compound & symmetry & method & calculated VBM–CBM gap [eV] \\
\hline
CrCd$_{11}$Hg$_{12}$O$_{24}$ & C2/m & r2SCANh & 0.00 \\
Al$_{2}$Y$_{6}$SiS$_{14}$ & P3 & HSE06 hybrid DFT & 3.43 \\